AM05 predicts that Ta₄W in No. 166 (uniaxially strained by -1.5% along [112̄0]) has a mean density of states in a window of roughly ±0.2 eV centred on E_F of 1.075 states/eV per atom.
HSE06 hybrid DFT predicts that ordered CuIn₀.₅Al₀.₅SSe in No. 5 has a calculated band gap of 1.79 eV.
HSE06 hybrid DFT predicts that Hf₄AuSnN₂ in No. 187 (remark: doubtful: it includes the strain energy of another functional's geometry) has a ΔE_f of -1.10 eV per atom.
r2SCAN meta-GGA predicts that SrMoF6 in C2/m (remark: doubtful: it relaxed to a cell whose proportions differ from the given one's by over 8%) has a minimum optical phonon frequency ω_min at the Γ point (imaginary modes negative) of -1255 cm^-1.
TASK predicts that ScYSe₃ in No. 11 (using the ScBiSe₃ cell parameters) has a calculated band gap of 2.02 eV.
DFT-LDA predicts that ordered LiBa₀.₅Ca₀.₅As in No. 164 (using the Li₂BaCaP₂ cell parameters) has a calculated minimum direct band gap of 0.626 eV.
r2SCAN meta-GGA predicts that MoPtAl₂ in No. 123 (biaxially strained by -3% in the (001) plane) has an a-axis lattice constant of 4.042 Å, a unit cell dimension c of 3.530 Å, a ρ_calc of 9.932 g/cm^3, a mean nearest-neighbor separation of 2.683 Å, a shortest Pt–neighbor distance in the first coordination shell of 2.683 Å and a first-shell Pt bond distance (max.) of 3.530 Å.
DFT (PBEsol) gives Be₃MgCd₂Se₆ in No. 5 an aggregate compressional wave velocity V_P of 4.525 km s⁻¹, a transverse wave speed c_T in a polycrystalline solid of 2.358 km s⁻¹ and a θ_D^el of 281.8 K.
r2SCAN meta-GGA predicts that Hf₅Pd in No. 123 has a ΔE_f of -0.21 eV per atom.
r²SCAN+rVV10 gives Sn₂Se₂S in No. 6 a ρ_calc of 5.663 g/cm^3, a mean nearest-neighbor separation of 2.715 Å, an a-axis lattice constant of 6.839 Å, a b of 3.947 Å, a unit cell dimension c of 9.552 Å and an angle β between the conventional lattice vectors a and c of 103.6 °.
DFT-LDA gives RbNaS in P4/nmm (-1% uniaxial strain along [001]) an E_strain of 0.225 meV/atom and a uniaxial normal stress (compression negative) of -0.289 GPa.
rigid-ion Morse (force field) predicts that orthorhombic GdScO₃ (-3% uniaxial deformation along [001], cell otherwise fixed) has an E_strain of 9.471 meV/atom and a uniaxial normal stress (compression negative) of -8.076 GPa.
PBEsol+SOC gives Ca₂GeP₂ in No. 36 (remark: doubtful: it includes the strain energy of another functional's geometry) a ΔE_f of -0.84 eV per atom.
HSE06 hybrid DFT gives LaNiGe in No. 187 a minimum optical phonon frequency ω_min at the Γ point (imaginary modes negative) of 97.58 cm^-1.
DFT (PBEsol) gives wurtzite BAs (uniaxially strained by -1.5% along [0001]) an E_strain of 3.727 meV/atom and a uniaxial normal stress (compression negative) of -5.811 GPa.
DFT (PBEsol) predicts that BaLa₂Se₃ in No. 164 ([112̄0]–[0001] shear strain: +2.4%) has a minimum optical phonon frequency ω_min at the Γ point (imaginary modes negative) of 71.83 cm^-1.
WC predicts that ordered SnS₀.₂₅Se₀.₅Te₀.₂₅ in No. 12 (remark: doubtful: it includes the strain energy of another functional's geometry) has a ΔE_f of -0.39 eV per atom.
HSE06 hybrid DFT predicts that NaLi3Cl2I2 in C2 has a calculated band gap of 5.20 eV.
DFT (PBEsol) gives NbPdAl in P63/mmc a ΔE_f of -0.51 eV per atom.
MACE-MPA-0 (machine-learned potential) gives SrRhGa in No. 129 (biaxially strained by +0.75% in the (001) plane) a cell volume per atom of 24.8 Å3/atom.
r2SCAN meta-GGA gives BeMgZn₂S₄ in No. 111 (biaxially strained by -0.5% in the (100) plane) a minimum optical phonon frequency ω_min at the Γ point (imaginary modes negative) of 94.66 cm^-1, an average ε_∞ of 4.885 and a zero-frequency electronic refractive index (directional average) of 2.210.
DFT-LDA gives MgPb₄Se₂Te₃ in No. 160 a calculated band gap of 0.63 eV.
BEEF-vdW predicts that Al₃Ni₂ in No. 71 (biaxially strained by -2% in the (100) plane) has a cell volume per atom of 13.2 Å3/atom.
rSCAN predicts that cubic perovskite CaFeO3 in Pm-3m has a net magnetic moment μ of 0.73 μB/atom.